Simulation summary

When Mo(110) with 25% of its top-layer atoms replaced by Sb is calculated with r²SCAN+rVV10 (remark: the added element's arrangement is assumed), the d-band centre of top-layer Mo relative to the Fermi level is -0.26 eV.